Calculated properties

ωB97M-V/SMD//B3LYP-D4 with no outer waters gives Pb(NH3)6²⁺ (aq) (distorted pentagonal pyramidal, singlet) a lowest Wiberg bond order from Pb to ammonia of 0.22 and a highest Wiberg bond order from Pb to ammonia of 0.39.